Calculated properties

compound & symmetry & case & functional & remark & formation enthalpy [eV/atom] \\
\hline
tetragonal Co$_5$Al$_4$Ge & P4/mmm & ferromagnetic order & r²SCAN & doubtful: it includes the strain energy of another functional's geometry & -0.45 \\